- Y12Cu6Sn in Im-3, No. 204: r²SCAN V_zz at the Y nucleus -4.36 ×10²¹ V/m², η_Q(Y) 0.15, V_zz at the Cu nucleus 6.42 ×10²¹ V/m², η_Q(Cu) 0.83, magnitude of C_Q(Cu) 34.2 MHz, frequency of the uppermost Cu NQR line 18.9 MHz
- NbNi6Te2 in I4mm, No. 107: r²SCAN formation energy from the elements -0.18 eV/atom
- Rh2Ga5 in C2/c, No. 15: r²SCAN (remark: metallic, and in good metals electrons carry most of the heat) B/G 1.92, v_l 4.80 km/s, v_t 2.66 km/s, Debye sound velocity v_D 2.96 km/s, Debye temperature T_D 351 K, minimum lattice thermal conductivity 0.89 W/(m K)
- LiCaBi in P-62m, No. 189: r²SCAN with spin–orbit coupling r2SCAN-calculated gap including spin-orbit effects 0.58 eV
- InHTe in C2/m, No. 12: r²SCAN+rVV10 ∂E_g/∂p -381 meV/GPa, calculated band gap volume deformation potential 2.05 eV, calculated derivative of the smallest direct gap with respect to ln V -0.47 eV, bulk modulus (K) 5.4 GPa
- SrCoRuAs2 in I-4m2, No. 119: r²SCAN reflectivity for light of wavelength 450 nm 37 %, reflectivity for light of wavelength 550 nm 45 %, reflectivity for light of wavelength 633 nm 47 %, reflectivity for light of wavelength 650 nm 47 %
- InNbSeS in P3m1: r²SCAN magnitude of C_Q(S) 2.38 MHz, frequency of the uppermost S NQR line 1.19 MHz
- Zr4GaSb in P4/mcc, No. 124: r²SCAN magnitude of C_Q(Ga) 29.7 MHz, frequency of the uppermost Ga NQR line 14.9 MHz, V_zz at the Sb nucleus 26.6 ×10²¹ V/m², η_Q(Sb) 0.00, magnitude of C_Q(Sb) 349 MHz, frequency of the uppermost Sb NQR line 105 MHz
- Ba2CuGa in R3m, No. 160: r²SCAN+rVV10 Ba 5p orbital occupancy per atom 6.0, mean energy of the filled barium 5p states measured from the Fermi level -14.19 eV, Cu 3d orbital occupancy per atom 9.8, mean energy of the filled copper 3d states measured from the Fermi level -3.01 eV, Ga 4s orbital occupancy per atom 1.6, mean energy of the filled gallium 4s states measured from the Fermi level -5.91 eV
- La2ScS3 in P-3m1, No. 164: r²SCAN reflectivity for light of wavelength 450 nm 14 %, reflectivity for light of wavelength 550 nm 40 %, reflectivity for light of wavelength 633 nm 63 %, reflectivity for light of wavelength 650 nm 65 %
- NiFeV4O12 in C2, No. 5: r²SCAN+U hole band mass in a direction inclined at 3° to [100] 12 mₑ, effective mass of holes in the b direction 13 mₑ
- Ce3PS2 in Immm: r²SCAN magnetization M 0.00 μB/atom
- Ni3Ir in I4/mmm, No. 139: r²SCAN reflectivity for light of wavelength 450 nm 66 %, reflectivity for light of wavelength 550 nm 68 %, reflectivity for light of wavelength 633 nm 70 %, reflectivity for light of wavelength 650 nm 70 %
- ScHfCu2Al4 in Amm2: r²SCAN magnitude of C_Q(Hf) 688 MHz, frequency of the uppermost Hf NQR line 141 MHz
- Ni10ZnP3 in P-3m1: r²SCAN (remark: metallic, and in good metals electrons carry most of the heat) B/G 3.20, v_l 6.08 km/s, v_t 2.86 km/s, Debye sound velocity v_D 3.22 km/s, Debye temperature T_D 431 K, minimum lattice thermal conductivity 1.3 W/(m K)
- LaMg4Rh in Pmma: r²SCAN D(E_F) 0.54 per eV per atom
- Sc3Ni4Ge2Si2 in Immm, No. 71: r²SCAN ⟨ε_2^inter⟩ (800–2500 nm) 25
- Sc2MgTiN in P4/mmm: r²SCAN average QTAIM charge of Sc 1.18 e, average QTAIM charge of Mg 0.36 e, average QTAIM charge of Ti -0.59 e, average QTAIM charge of N -2.12 e
- Pu2Ti2O7 in C2/m, No. 12: r²SCAN+U Pu 6d orbital occupancy per atom 1.1, plutonium 6d band centre (filled states only, valence band top at zero) -4.77 eV, Pu 5f orbital occupancy per atom 5.2, plutonium 5f band centre (filled states only, valence band top at zero) -0.50 eV, Ti 3d orbital occupancy per atom 2.0, titanium 3d band centre (filled states only, valence band top at zero) -4.86 eV
- TiNi2Pd in P4/mmm, No. 123: r²SCAN interband contribution to ε_2 at 0.5 eV 0.76, interband contribution to ε_2 at 0.75 eV 8.0, interband contribution to ε_2 at 1 eV 27, interband contribution to ε_2 at 1.25 eV 48, interband contribution to ε_2 at 1.5 eV 49, interband contribution to ε_2 at 2 eV 43
- SrRh3Sb2 in C2/m, No. 12: r²SCAN mean Bader atomic volume of strontium 17.7 Å^3, mean Bader atomic volume of rhodium 19.9 Å^3, mean Bader atomic volume of antimony 21.8 Å^3
- Y2RuSi in Amm2, No. 38: r²SCAN (remark: metallic, and in good metals electrons carry most of the heat) electronic contribution to the thermal conductivity at 300 K (Wiedemann–Franz law) 15 W/(m K), B/G 2.65, v_l 4.78 km/s, v_t 2.40 km/s, Debye sound velocity v_D 2.69 km/s, Debye temperature T_D 286 K, minimum lattice thermal conductivity 0.68 W/(m K)
- CaLaRhPd in Amm2, No. 38: r²SCAN B_0 67 GPa
- Nb4WGe3 in I4/mcm, No. 140: r²SCAN cell volume per atom 16.3 Å3/atom